{"formula": "OH-covered Cu2O(100) (5.6 bridging OH per nm²), a model for native Cu oxide", "case": "reaction Ru(tmm)(CO)3 → Ru(tmm)(CO)2* + CO (Ru(tmm)(CO)3 = tricarbonyl(trimethylenemethane)ruthenium) at a full inhibitor layer of 3-hexyne (bound by hexyne + H* → C6H11*; 2.8 per nm²), 1.43 nm² cell", "xc": "optB88-vdW//r²SCAN+rVV10", "remark": "not checked against measurements", "reaction energy from the separated reactants to the adsorbed products [eV]": 2.08}
{"formula": "amorphous SiO2 with a methylated surface, used as a model of SiOCH, having 2.8 Si-CH3 and 1.4 OH per square nanometer", "case": "reaction O-H* + APTES → O-Si(OEt)2(C3H8N)* + EtOH (APTES = (3-aminopropyl)triethoxysilane), 1.45 nm² cell", "xc": "optB88-vdW//r²SCAN+rVV10", "remark": "not checked against measurements; one patch of a glass that a learned potential made; the slab may have a lower form", "reaction energy from the separated reactants to the adsorbed products [eV]": -1.31, "overall reaction energy, separated reactants to separated products [eV]": -0.64, "annealed-surface reaction energy, separated reactants to separated products [eV]": -1.04, "product desorption energy [eV]": 0.67}
{"formula": "reaction CH2* + O* → CH* + OH* on the Ru(10-11) surface", "xc": "r²SCAN+rVV10//rev-vdW-DF2", "remark": "not checked against measurements", "surface reaction energy ΔE, each adsorbate in its own cell [eV]": -0.41}
{"formula": "reaction H2* + F* → HF* + H* on Ru/Si-terminated CsCl-type RuSi(110)", "xc": "rev-vdW-DF2", "remark": "not checked against measurements", "surface reaction energy ΔE, each adsorbate in its own cell [eV]": 0.75}
{"formula": "SiH2(ads) → SiH(ads) + H(ads) on Si-terminated C54-phase TiSi2(111)", "xc": "RPBE//rev-vdW-DF2", "remark": "not checked against measurements", "surface reaction energy ΔE, each adsorbate in its own cell [eV]": 0.04}
{"formula": "the reaction Al(CH3CH(CH2)CH3)2(EtCp)* → Al(CH3CH(CH2)CH3)(EtCp)* + CH3CH(CH2)CH3* on Al/Ir-terminated IrAl(110)", "xc": "RPBE//rev-vdW-DF2", "remark": "this method puts whole depositions too far uphill", "surface reaction energy ΔE, each adsorbate in its own cell [eV]": -0.74}
{"formula": "CoCl* -> Co* + Cl* on CoAl(110) terminated by both Al and Co", "xc": "r²SCAN+rVV10//rev-vdW-DF2", "remark": "this method puts whole depositions too far uphill; the energy of spin polarization is rev-vdW-DF2's; the program warned about an electronic state; the slab's lower magnetic state isn't used", "surface reaction energy ΔE, each adsorbate in its own cell [eV]": -0.05}
{"formula": "*Rh(C2H5)(CO)2 → *Rh(C2H4)(CO)2 + *H on the Al/Rh-terminated RhAl(110) facet", "xc": "rev-vdW-DF2", "remark": "this method puts whole depositions too far uphill", "surface reaction energy ΔE, each adsorbate in its own cell [eV]": -0.58}
{"formula": "elementary step CH3CH2OH* → CH3CH2O* + H* on Cl-covered Rh(111) with 6.0 preadsorbed Cl atoms per nm²", "case": "1.01 nm² cell", "xc": "optB88-vdW//rev-vdW-DF2", "remark": "not checked against measurements", "surface reaction energy ΔE, each adsorbate in its own cell [eV]": 0.44}
{"formula": "surface reaction Ru(CH3CH(CH2)CH3)F4(ads) + H(ads) → RuF4(ads) + CH3CH(CH3)CH3(ads) on aluminum-terminated RuAl(100)", "xc": "optB88-vdW//rev-vdW-DF2", "remark": "this method puts whole depositions too far uphill", "surface reaction energy ΔE, each adsorbate in its own cell [eV]": -0.35}
{"formula": "bond scission of adsorbed CH3CHCHCH2 that gives CH2CHCHCH2* and H* on molybdenum (110)", "xc": "r²SCAN+rVV10//rev-vdW-DF2", "remark": "not checked against measurements", "surface reaction energy ΔE, each adsorbate in its own cell [eV]": -0.60}
{"formula": "a-Al2O3 (7.2 OH/nm²)", "case": "reaction C3H9Si* + H2O → C3H10OSi + H* at a full inhibitor layer of (dimethylamino)trimethylsilane (bound by SiMe3(NMe2) + H* → SiC3H9* + C2H7N; 2.7 per nm²), 1.11 nm² cell", "xc": "rev-vdW-DF2//r²SCAN+rVV10", "remark": "r2SCAN+rVV10 missed its lab check on layers' densities and losses; one patch of a glass that a learned potential made; the slab has a lower form", "reaction energy from the separated reactants to the adsorbed products [eV]": 0.18, "overall reaction energy, separated reactants to separated products [eV]": 0.40, "product desorption energy [eV]": 0.22}
{"formula": "a-Ta2O5 (4.7 OH/nm²)", "case": "reaction [C2H5O]* + Ru(tmm)(CO)3 → [C2H5O]Ru(tmm)(CO)2* + CO (Ru(tmm)(CO)3 = tricarbonyl(trimethylenemethane)ruthenium) at a full inhibitor layer of ethanol (bound by EtOH + OH* → C2H5O* + H2O; 4.7 per nm²), 1.27 nm² cell", "xc": "ωB97M-V//r²SCAN+rVV10", "remark": "not checked against measurements; one patch of a glass that a learned potential made; the slab has a lower form", "overall reaction energy, separated reactants to separated products [eV]": 1.33}
{"formula": "a-SiCN:H with 39 at.% H (modeled as Si36N22C28H54)", "case": "reaction Si-N + CH3OH → Si-OCH3 + H-N of one molecule with one Si-N bond, lowest found in a search over such bonds", "xc": "PBE0-D3(BJ) on r²SCAN+rVV10 geometries", "remark": "the same calculation in r2SCAN+rVV10 missed its lab check on reaction energies; the glass is a bond-switching model", "ΔEr with respect to the isolated gas molecule and the empty glass host (exothermic if < 0) [eV]": -1.81}
{"formula": "C2H5* dissociation into CH3* and CH2* on the Al/Ni-terminated NiAl(110) surface", "xc": "r²SCAN+rVV10//rev-vdW-DF2", "remark": "not checked against measurements", "surface reaction energy ΔE, each adsorbate in its own cell [eV]": 0.45}
{"formula": "silicon-rich amorphous SiN:H network in which H makes up 13% of the atoms (Si52N56H16 cell)", "case": "reaction Si-N + HF → Si-F + H-N of one molecule with one Si-N bond, at one 1.75 Å bond picked for a low transition state, with the attacked Si bonded to 3 N and 1 Si, and the leaving N to 3 Si at angles of 113° and 116° to the bond", "xc": "PBE0-D3(BJ) on r²SCAN+rVV10 geometries", "remark": "the same calculation in r2SCAN+rVV10 missed its lab check on reaction energies; the glass is a bond-switching model; the attacked bond doesn't fully break", "ΔEr with respect to the isolated gas molecule and the empty glass host (exothermic if < 0) [eV]": -0.75}
{"formula": "reaction Cu(hfac)(vtms)* → Cu(hfac)* + vtms* on Al-terminated θ-CuAl2(001)", "case": "hfac: hexafluoroacetylacetonate, vtms: vinyltrimethylsilane, SiC5H12", "xc": "optB88-vdW//rev-vdW-DF2", "remark": "this method puts whole depositions too far uphill", "surface reaction energy ΔE, each adsorbate in its own cell [eV]": -0.97}
{"formula": "H-covered Si(111)", "case": "reaction H* + H* → H2(g) (recombinative desorption) at two neighbouring top atoms (Si-H and Si-H), 1.15 nm² cell", "xc": "r²SCAN+rVV10", "remark": "not checked against measurements", "reaction energy ΔEr to the isolated products [eV]": 2.32, "ΔE_rxn (adsorbed products, before desorption) [eV]": 2.28, "E_des of the gaseous product [eV]": 0.03}
{"formula": "the reaction acac* + HI* → Hacac* + I* on Co(0001)", "case": "Hacac: acetylacetone (enol), acac: acetylacetonate", "xc": "rev-vdW-DF2", "remark": "not checked against measurements", "surface reaction energy ΔE, each adsorbate in its own cell [eV]": -1.39}
{"formula": "surface reaction MoNBr(ads) → MoBr(ads) + N(ads) on the Mo/N termination of β-Mo2N(001)", "xc": "rev-vdW-DF2", "remark": "this method puts whole depositions too far uphill", "surface reaction energy ΔE, each adsorbate in its own cell [eV]": 0.46}
{"formula": "the reaction Pt(CH3)2(CO)2* → Pt(CH3)(CO)2* + CH3* on Si-terminated PtSi(011) (axes b < a < c)", "xc": "optB88-vdW//rev-vdW-DF2", "remark": "this method puts whole depositions too far uphill", "surface reaction energy ΔE, each adsorbate in its own cell [eV]": -1.37}
{"formula": "the reaction Ta(CH3O)2* + H* → Ta(CH3O)* + CH3OH* on Si-terminated TaSi2(10-12)", "xc": "optB88-vdW//rev-vdW-DF2", "remark": "this method puts whole depositions too far uphill", "surface reaction energy ΔE, each adsorbate in its own cell [eV]": 1.03}
{"formula": "Al(C2H5)I(a) → Al(C2H5)(a) + I(a) on the Al-terminated (110) face of Al3Ta", "xc": "RPBE//rev-vdW-DF2", "remark": "this method puts whole depositions too far uphill", "surface reaction energy ΔE, each adsorbate in its own cell [eV]": 0.22}
{"formula": "hydrogenated amorphous silicon, with 10% H (modelled as H12Si108)", "case": "reaction Si-H + H2O → Si-OH + H2 of one molecule with one Si-H bond, at one 1.49 Å bond picked as typical, with the attacked Si bonded to H at 1.49, H at 1.49, Si at 2.34 and Si at 2.36 Å, and the leaving H to 1 Si", "xc": "PBE0-D3(BJ) on r²SCAN+rVV10 geometries", "remark": "the same calculation in r2SCAN+rVV10 missed its lab check on reaction energies; a learned potential made the glass; some cells of the glass have a lower form", "reaction energy (relative to the gas-phase molecule and pristine glass, by-product in the gas phase, negative if exothermic) [eV]": -0.46}